Computed values

[DFT (LDA)] hexagonal In2PBr (P-6m2): directional harmonic mean hole mass ⟨1/mh*⟩⁻¹ = 0.983 m₀
[PBE+D3(BJ)-ATM] rutile GeO2 (P4_2/mnm), -1% biaxial strain parallel to (001): me* = 0.22 m₀
[DFT (PBE)] monoclinic Ge3Si2C7 (Cm): shortest bond length from Ge to its first coordination sphere = 1.929 Å, distance from germanium to the furthest atom in its first coordination sphere = 2.667 Å
[DFT (PBEsol)] orthorhombic Na3Sb (Pmm2), +2.4% uniaxial strain parallel to [010]: strain energy per atom = 1.679 meV/atom, axial stress under uniaxial loading (tensile positive) = 0.857 GPa